First-principles data

monoclinic HfO2 (space group P21/c), S on O's site next to interstitial H, on the O site with 3 Hf neighbours at a mean 2.08 Å, net spin 1 μB at charge 0 and 0 μB at charge -1 by HISS + one-dimensional multiphonon theory with HSE06 coupling (remark: one charge is never the lowest (negative U); the host also self-traps holes; from an extrapolated curve; other routes probably dominate; such values missed their lab check badly, and real capture can be far faster) => hole trapping cross-section at 300 K, direct multiphonon mechanism, trap charge -1 before capture 2.5e-22 cm²
4H-silicon carbide, V(Si)–S(C), at the h site of C and the k site of Si, spin moment 1 μB in charge state -1 and 0 μB in charge state -2 by HISS + one-dimensional multiphonon theory with HSE06 coupling (remark: such values missed their lab check badly, and real capture can be far faster) => direct multiphonon electron capture cross-section at 300 K, charge state -1 4.2e-19 cm²
zinc-blende Si₀.₅Ge₀.₅, Oᵢ–V(Si), alloy with ordered site occupancy, spin-only moment 1 μ_B at charge state -1, 0 μ_B at charge state -2 by r2SCAN + one-dimensional multiphonon theory with HSE06 coupling (remark: the same atoms are lower as another defect; such values missed their lab check badly, and real capture can be far faster) => direct multiphonon electron capture cross-section at 300 K, charge state -1 1.3e-16 cm²
InGaZnO4 (space group P2/m), Li on Zn's site next to interstitial F, with its cations ordered, net spin 1 μB at charge -1 and 0 μB at charge -2 by DD-r2SCAN + one-dimensional multiphonon theory with HSE06 coupling (remark: the pair isn't bound at some charges; such values missed their lab check badly, and real capture can be far faster) => direct multiphonon electron capture cross-section at 300 K, charge state -1 2.8e-17 cm²
α-gallium(III) nitride, Fᵢ–Li(Ga), total spin moment of 1 μB in the -2 charge state and 0 μB in the -3 charge state by r2SCAN + one-dimensional multiphonon theory with HSE06 coupling (remark: the pair isn't bound at some charges; the carrier changes its orbital on the way; from an extrapolated curve; other routes probably dominate; such values missed their lab check badly, and real capture can be far faster) => hole trapping cross-section at 300 K, direct multiphonon mechanism, trap charge -3 before capture 1.7e-17 cm²
antiferrodistortive STO, Cr(Ti) center, total spin moment of 2 μB in the 0 charge state and 3 μB in the -1 charge state by DD-r2SCAN + one-dimensional multiphonon theory with HSE06 coupling (remark: the carrier changes its orbital on the way; depends on the cell's size; may include a distortion of the host itself; from an extrapolated curve; other routes probably dominate; such values missed their lab check badly, and real capture can be far faster) => hole trapping cross-section at 300 K, direct multiphonon mechanism, trap charge -1 before capture 8.5e-16 cm²
beta-gallium(III) oxide, V(O)–C(O), first O site 3-coordinate by Ga, mean 1.91 Å, second O site 4-coordinate by Ga, mean 2.01 Å, spin-only moments 0 μB (charge 0) and 1 μB (charge -1) by HSE06 + one-dimensional multiphonon theory (remark: one charge is never the lowest (negative U); one vibration describes it poorly; such values missed their lab check badly, and real capture can be far faster) => direct multiphonon electron capture cross-section at 300 K, charge state 0 2.3e-22 cm², direct multiphonon electron capture cross-section at 450 K, charge state 0 1.2e-19 cm², electron capture coefficient C_n at 300 K by direct multiphonon capture, initial charge state 0 5.2e-15 cm³/s, thermal activation energy of σ_n near 300 K, electron capture at q = 0 0.48 eV
zinc-blende gallium(III) arsenide (space group F4̄3m), Hᵢ–O(As), total spin moment of 0 μB in the +2 charge state and 1 μB in the +1 charge state by DD-r2SCAN + one-dimensional multiphonon theory with HSE06 coupling (remark: one charge is never the lowest (negative U); one vibration describes it poorly; such values missed their lab check badly, and real capture can be far faster) => hole trapping cross-section at 300 K, direct multiphonon mechanism, trap charge +1 before capture 1.4e-15 cm²
rhombohedral perovskite LAO, Sr(La) center, total spin moment of 1 μB in the 0 charge state and 0 μB in the -1 charge state by HISS + one-dimensional multiphonon theory with HSE06 coupling (remark: from an extrapolated curve; other routes probably dominate; near or past the s-wave limit, so it only shows fast capture; such values missed their lab check badly, and real capture can be far faster) => hole trapping cross-section at 300 K, direct multiphonon mechanism, trap charge -1 before capture 2.1e-14 cm²
silicon-I, Sb(Si)–As(Si), total spin moment of 0 μB in the +2 charge state and 1 μB in the +1 charge state by DD-r2SCAN + one-dimensional multiphonon theory with HSE06 coupling (remark: the pair isn't bound at some charges; other routes probably dominate; such values missed their lab check badly, and real capture can be far faster) => hole trapping cross-section at 300 K, direct multiphonon mechanism, trap charge +1 before capture 1.2e-24 cm²
bixbyite indium(III) oxide (space group Ia3̄), As(O) center, total spin moment of 0 μB in the +3 charge state and 1 μB in the +2 charge state, with a metastable structure in the +3 charge state by DD-r2SCAN + one-dimensional multiphonon theory with HSE06 coupling (remark: it has rearranged away from the named sites; a lower electronic state was found; one charge is never the lowest (negative U); one vibration describes it poorly; from an extrapolated curve; other routes probably dominate; such values missed their lab check badly, and real capture can be far faster) => direct multiphonon electron capture cross-section at 300 K, charge state +3 3.1e-18 cm²
anatase TiO2 (space group I41/amd), Cu on Ti's site, net spin 4 μB at charge +1 and 3 μB at charge 0 by HSE06 + one-dimensional multiphonon theory (remark: the same atoms are lower as another defect; the host also self-traps holes; from an extrapolated curve; such values missed their lab check badly, and real capture can be far faster) => hole trapping cross-section at 300 K, direct multiphonon mechanism, trap charge 0 before capture 4.4e-15 cm², hole trapping cross-section at 150 K, direct multiphonon mechanism, trap charge 0 before capture 6.2e-15 cm², hole trapping cross-section at 450 K, direct multiphonon mechanism, trap charge 0 before capture 3.5e-15 cm², hole trapping coefficient at 300 K via direct multiphonon emission, trap charge state 0 prior to capture 4.2e-08 cm³/s, activation energy of the hole capture cross section near 300 K for charge state 0 -0.01 eV
corundum (aluminum oxide), V(O)–C(Al), total spin moment of 1 μB in the +2 charge state and 0 μB in the +1 charge state by HSE06 + one-dimensional multiphonon theory (remark: one charge is never the lowest (negative U); a lower electronic state was found; one vibration describes it poorly; other routes probably dominate; depends on where the coupling is taken; such values missed their lab check badly, and real capture can be far faster) => direct multiphonon electron capture cross-section at 300 K, charge state +2 2e-20 cm², direct multiphonon electron capture cross-section at 150 K, charge state +2 3e-20 cm², direct multiphonon electron capture cross-section at 450 K, charge state +2 2.9e-20 cm², electron capture coefficient C_n at 300 K by direct multiphonon capture, initial charge state +2 3.8e-13 cm³/s, thermal activation energy of σ_n near 300 K, electron capture at q = +2 0.00 eV
zinc-blende indium(III) phosphide, Pᵢ center, total spin moment of 0 μB in the +3 charge state and 1 μB in the +2 charge state by HSE06 + one-dimensional multiphonon theory (remark: one charge is never the lowest (negative U); one vibration describes it poorly; from an extrapolated curve; other routes probably dominate; depends on where the coupling is taken; such values missed their lab check badly, and real capture can be far faster) => direct multiphonon electron capture cross-section at 300 K, charge state +3 5.4e-16 cm², direct multiphonon electron capture cross-section at 150 K, charge state +3 2.2e-16 cm², direct multiphonon electron capture cross-section at 450 K, charge state +3 1e-15 cm², electron capture coefficient C_n at 300 K by direct multiphonon capture, initial charge state +3 2.2e-08 cm³/s, thermal activation energy of σ_n near 300 K, electron capture at q = +3 0.04 eV
wurtzite aluminum nitride (space group P6₃mc), C(Al) center, total spin moment of 1 μB in the 0 charge state and 0 μB in the -1 charge state by DD-r2SCAN + one-dimensional multiphonon theory with HSE06 coupling (remark: from an extrapolated curve; other routes probably dominate; such values missed their lab check badly, and real capture can be far faster) => hole trapping cross-section at 300 K, direct multiphonon mechanism, trap charge -1 before capture 1.1e-22 cm²
monoclinic ZrO2 (space group P21/c), Se on O's site, on the O site with 3 Zr neighbours at a mean 2.09 Å, net spin 0 μB at charge +4 and 1 μB at charge +3, in a metastable form at charge +4 by r2SCAN + one-dimensional multiphonon theory with HSE06 coupling (remark: it has rearranged away from the named sites; one charge is never the lowest (negative U); other routes probably dominate; depends on where the coupling is taken; such values missed their lab check badly, and real capture can be far faster) => direct multiphonon electron capture cross-section at 300 K, charge state +4 4.5e-18 cm²
rutile GeO2 (space group P42/mnm), vacancy of Ge, net spin 2 μB at charge 0 and 1 μB at charge -1 by DD-r2SCAN + one-dimensional multiphonon theory with HSE06 coupling (remark: the same atoms are lower as another defect; such values missed their lab check badly, and real capture can be far faster) => direct multiphonon electron capture cross-section at 300 K, charge state 0 7.4e-21 cm²
cubic diamond (carbon), S(C) center, total spin moment of 0 μB in the 0 charge state and 1 μB in the -1 charge state by HSE06 + one-dimensional multiphonon theory (remark: such values missed their lab check badly, and real capture can be far faster) => direct multiphonon electron capture cross-section at 300 K, charge state 0 1.8e-15 cm², direct multiphonon electron capture cross-section at 150 K, charge state 0 2.7e-15 cm², direct multiphonon electron capture cross-section at 450 K, charge state 0 1.4e-15 cm², electron capture coefficient C_n at 300 K by direct multiphonon capture, initial charge state 0 3e-08 cm³/s, thermal activation energy of σ_n near 300 K, electron capture at q = 0 -0.02 eV
cubic BAs (space group F-43m), Ti on B's site, net spin 0 μB at charge +1 and 1 μB at charge 0, in a metastable form at charge +1 by HSE06 + one-dimensional multiphonon theory (remark: other routes probably dominate; such values missed their lab check badly, and real capture can be far faster) => hole trapping cross-section at 300 K, direct multiphonon mechanism, trap charge 0 before capture 9.7e-24 cm², hole trapping cross-section at 150 K, direct multiphonon mechanism, trap charge 0 before capture 2.3e-24 cm², hole trapping cross-section at 450 K, direct multiphonon mechanism, trap charge 0 before capture 3.4e-23 cm², hole trapping coefficient at 300 K via direct multiphonon emission, trap charge state 0 prior to capture 1.6e-16 cm³/s, activation energy of the hole capture cross section near 300 K for charge state 0 0.07 eV
zinc-blende GaP (space group F-43m), Rh on Ga's site, net spin 2 μB at charge 0 and 3 μB at charge -1, in a metastable form at charge 0 by DD-r2SCAN + one-dimensional multiphonon theory with HSE06 coupling (remark: from an extrapolated curve; other routes probably dominate; such values missed their lab check badly, and real capture can be far faster) => hole trapping cross-section at 300 K, direct multiphonon mechanism, trap charge -1 before capture 1.5e-23 cm²
cubic ZnTe (zinc telluride) (space group F4̄3m), Ge(Zn) center, total spin moment of 0 μB in the +2 charge state and 1 μB in the +1 charge state by r2SCAN + one-dimensional multiphonon theory with HSE06 coupling (remark: other routes probably dominate; depends on where the coupling is taken; such values missed their lab check badly, and real capture can be far faster) => hole trapping cross-section at 300 K, direct multiphonon mechanism, trap charge +1 before capture 1.8e-19 cm²
HfZrO4 (space group Pc), vacancy of O next to interstitial H, on the O site with 1 Hf + 2 Zr neighbours at a mean 2.11 Å, net spin 0 μB at charge +1 and 1 μB at charge 0 by DD-r2SCAN + one-dimensional multiphonon theory with HSE06 coupling (remark: one charge is never the lowest (negative U); from an extrapolated curve; near or past the s-wave limit, so it only shows fast capture; such values missed their lab check badly, and real capture can be far faster) => direct multiphonon electron capture cross-section at 300 K, charge state +1 2.1e-13 cm²
rutile stannic oxide (space group P4₂/mnm), Cd(Sn) center, total spin moment of 1 μB in the -1 charge state and 0 μB in the -2 charge state by r2SCAN + one-dimensional multiphonon theory with HSE06 coupling (remark: such values missed their lab check badly, and real capture can be far faster) => direct multiphonon electron capture cross-section at 300 K, charge state -1 4.5e-18 cm²
β-Si3N4 (space group P63/m), vacancy of Si next to interstitial H, net spin 0 μB at charge -1 and 1 μB at charge -2, in a metastable form at charge -2 by r2SCAN + one-dimensional multiphonon theory with HSE06 coupling (remark: one charge is never the lowest (negative U); one vibration describes it poorly; from an extrapolated curve; near or past the s-wave limit, so it only shows fast capture; such values missed their lab check badly, and real capture can be far faster) => hole trapping cross-section at 300 K, direct multiphonon mechanism, trap charge -2 before capture 2.2e-13 cm²